Simulation summary

* isolated neutral N–Ne atom pair, lowest electronic state found, spin-unrestricted: scalar-relativistic ωB97M-V (remark: unlike r2SCAN's) net unpaired electron count at an internuclear distance of 1.5 Å 1
* an isolated pair of neutral V and Co atoms, lowest electronic state found, spin-unrestricted: scalar-relativistic MP2 (remark: less sure, as one determinant describes the pair poorly; unlike r2SCAN's) net unpaired electron count at an internuclear distance of 1.3 Å 0.00, net unpaired electron count at an internuclear distance of 1.4 Å 0.00
* isolated neutral Fe–Bi atom pair, lowest electronic state found, spin-unrestricted: scalar-relativistic LDA (remark: unlike r2SCAN's) net unpaired electron count at an internuclear distance of 2 Å 1, net unpaired electron count at an internuclear distance of 2.2 Å 3, net unpaired electron count at an internuclear distance of 2.4 Å 3
* an isolated pair of neutral Fe and Hf atoms, lowest electronic state found, spin-unrestricted: scalar-relativistic PBE0 (remark: unlike r2SCAN's) net unpaired electron count at an internuclear distance of 0.3 Å 2
* isolated neutral La–Ir atom pair, lowest electronic state found, spin-unrestricted: scalar-relativistic r²SCAN net unpaired electron count at an internuclear distance of 1.5 Å 0.00, net unpaired electron count at an internuclear distance of 1.6 Å 0.00, net unpaired electron count at an internuclear distance of 1.8 Å 0.00, net unpaired electron count at an internuclear distance of 2 Å 0.00
* isolated neutral Se–Cd atom pair, lowest electronic state found, spin-unrestricted: scalar-relativistic Hartree-Fock (remark: unlike r2SCAN's) net unpaired electron count at an internuclear distance of 0.4 Å 2, net unpaired electron count at an internuclear distance of 0.7 Å 2, net unpaired electron count at an internuclear distance of 2.2 Å 2, net unpaired electron count at an internuclear distance of 2.4 Å 2
* an isolated pair of neutral Li and Nb atoms, lowest electronic state found, spin-unrestricted: scalar-relativistic Hartree-Fock (remark: unlike r2SCAN's) net unpaired electron count at an internuclear distance of 0.3 Å 4, net unpaired electron count at an internuclear distance of 0.5 Å 0.00, net unpaired electron count at an internuclear distance of 1.3 Å 6, net unpaired electron count at an internuclear distance of 1.4 Å 6
* isolated neutral Y–Hf atom pair, lowest electronic state found, spin-unrestricted: scalar-relativistic r²SCAN net unpaired electron count at an internuclear distance of 1.4 Å 3, net unpaired electron count at an internuclear distance of 1.5 Å 3, net unpaired electron count at an internuclear distance of 1.6 Å 3, net unpaired electron count at an internuclear distance of 1.8 Å 1, net unpaired electron count at an internuclear distance of 2 Å 1, net unpaired electron count at an internuclear distance of 2.2 Å 1
* isolated neutral Cu–Ba atom pair, lowest electronic state found, spin-unrestricted: scalar-relativistic r²SCAN net unpaired electron count at an internuclear distance of 0.7 Å 3, net unpaired electron count at an internuclear distance of 0.8 Å 1, net unpaired electron count at an internuclear distance of 0.9 Å 1, net unpaired electron count at an internuclear distance of 1 Å 1, net unpaired electron count at an internuclear distance of 1.1 Å 1, net unpaired electron count at an internuclear distance of 1.2 Å 1
* isolated neutral Ca–Xe atom pair, lowest electronic state found, spin-unrestricted: scalar-relativistic r²SCAN net unpaired electron count at an internuclear distance of 0.25 Å 2, net unpaired electron count at an internuclear distance of 0.35 Å 2, net unpaired electron count at an internuclear distance of 0.4 Å 2, net unpaired electron count at an internuclear distance of 0.45 Å 0.00, net unpaired electron count at an internuclear distance of 0.5 Å 0.00, net unpaired electron count at an internuclear distance of 0.6 Å 0.00
* isolated neutral Rb–Cs atom pair, lowest electronic state found, spin-unrestricted: scalar-relativistic r²SCAN net unpaired electron count at an internuclear distance of 2 Å 0.00, net unpaired electron count at an internuclear distance of 2.2 Å 0.00, net unpaired electron count at an internuclear distance of 2.4 Å 0.00, net unpaired electron count at an internuclear distance of 2.6 Å 0.00, net unpaired electron count at an internuclear distance of 2.8 Å 0.00, net unpaired electron count at an internuclear distance of 3 Å 0.00
* an isolated pair of neutral Hf and Bi atoms, lowest electronic state found, spin-unrestricted: scalar-relativistic Hartree-Fock (remark: unlike r2SCAN's) net unpaired electron count at an internuclear distance of 1 Å 3, net unpaired electron count at an internuclear distance of 1.5 Å 3
* isolated neutral Rb–Hf atom pair, lowest electronic state found, spin-unrestricted: scalar-relativistic r²SCAN net unpaired electron count at an internuclear distance of 1.4 Å 3, net unpaired electron count at an internuclear distance of 1.5 Å 3, net unpaired electron count at an internuclear distance of 1.6 Å 3, net unpaired electron count at an internuclear distance of 1.8 Å 3, net unpaired electron count at an internuclear distance of 2 Å 3, net unpaired electron count at an internuclear distance of 2.2 Å 3
* an isolated pair of neutral Cs and La atoms, lowest electronic state found, spin-unrestricted: scalar-relativistic CCSD(T) (remark: less sure, as one determinant describes the pair poorly; unlike r2SCAN's) net unpaired electron count at an internuclear distance of 2.8 Å 2
* isolated neutral Zr–Nb atom pair, lowest electronic state found, spin-unrestricted: scalar-relativistic r²SCAN net unpaired electron count at an internuclear distance of 0.8 Å 1, net unpaired electron count at an internuclear distance of 0.9 Å 1, net unpaired electron count at an internuclear distance of 1 Å 1, net unpaired electron count at an internuclear distance of 1.1 Å 1, net unpaired electron count at an internuclear distance of 1.2 Å 1, net unpaired electron count at an internuclear distance of 1.3 Å 1
* isolated neutral Al–Pb atom pair, lowest electronic state found, spin-unrestricted: scalar-relativistic r²SCAN net unpaired electron count at an internuclear distance of 1.2 Å 1, net unpaired electron count at an internuclear distance of 1.3 Å 1, net unpaired electron count at an internuclear distance of 1.4 Å 1, net unpaired electron count at an internuclear distance of 1.5 Å 1, net unpaired electron count at an internuclear distance of 1.6 Å 1, net unpaired electron count at an internuclear distance of 1.8 Å 1
* an isolated pair of neutral Br and Ru atoms, lowest electronic state found, spin-unrestricted: scalar-relativistic ωB97M-V (remark: unlike r2SCAN's) net unpaired electron count at an internuclear distance of 1 Å 1, net unpaired electron count at an internuclear distance of 1.5 Å 1
* isolated neutral He–Pd atom pair, lowest electronic state found, spin-unrestricted: scalar-relativistic r²SCAN net unpaired electron count at an internuclear distance of 0.3 Å 0.00, net unpaired electron count at an internuclear distance of 0.35 Å 0.00, net unpaired electron count at an internuclear distance of 0.4 Å 0.00, net unpaired electron count at an internuclear distance of 0.45 Å 0.00, net unpaired electron count at an internuclear distance of 0.5 Å 0.00, net unpaired electron count at an internuclear distance of 0.6 Å 0.00
* isolated neutral Zn–Cs atom pair, lowest electronic state found, spin-unrestricted: scalar-relativistic Hartree-Fock (remark: unlike r2SCAN's) net unpaired electron count at an internuclear distance of 1.3 Å 3, net unpaired electron count at an internuclear distance of 1.4 Å 3, net unpaired electron count at an internuclear distance of 1.5 Å 3, net unpaired electron count at an internuclear distance of 1.6 Å 3
* isolated neutral Ti–Te atom pair, lowest electronic state found, spin-unrestricted: scalar-relativistic CCSD(T) (remark: less sure, as one determinant describes the pair poorly; unlike r2SCAN's) net unpaired electron count at an internuclear distance of 1.3 Å 2, net unpaired electron count at an internuclear distance of 1.4 Å 2
* an isolated pair of neutral Cr and Ni atoms, lowest electronic state found, spin-unrestricted: scalar-relativistic r²SCAN net unpaired electron count at an internuclear distance of 0.6 Å 4, net unpaired electron count at an internuclear distance of 0.7 Å 4, net unpaired electron count at an internuclear distance of 0.8 Å 4, net unpaired electron count at an internuclear distance of 0.9 Å 4, net unpaired electron count at an internuclear distance of 1 Å 2, net unpaired electron count at an internuclear distance of 1.1 Å 2
* an isolated pair of neutral Ca and Cs atoms, lowest electronic state found, spin-unrestricted: scalar-relativistic r²SCAN net unpaired electron count at an internuclear distance of 2.2 Å 1, net unpaired electron count at an internuclear distance of 2.4 Å 1, net unpaired electron count at an internuclear distance of 2.6 Å 1, net unpaired electron count at an internuclear distance of 2.8 Å 1, net unpaired electron count at an internuclear distance of 3 Å 1, net unpaired electron count at an internuclear distance of 3.25 Å 1
* an isolated pair of neutral Al and V atoms, lowest electronic state found, spin-unrestricted: scalar-relativistic r²SCAN net unpaired electron count at an internuclear distance of 0.15 Å 2, net unpaired electron count at an internuclear distance of 0.2 Å 2, net unpaired electron count at an internuclear distance of 0.25 Å 2, net unpaired electron count at an internuclear distance of 0.3 Å 2, net unpaired electron count at an internuclear distance of 0.35 Å 2, net unpaired electron count at an internuclear distance of 0.4 Å 2
* isolated neutral Be–O atom pair, lowest electronic state found, spin-unrestricted: scalar-relativistic r²SCAN net unpaired electron count at an internuclear distance of 0.45 Å 0.00, net unpaired electron count at an internuclear distance of 0.5 Å 0.00, net unpaired electron count at an internuclear distance of 0.8 Å 0.00, net unpaired electron count at an internuclear distance of 0.9 Å 0.00, net unpaired electron count at an internuclear distance of 1 Å 0.00, net unpaired electron count at an internuclear distance of 1.1 Å 0.00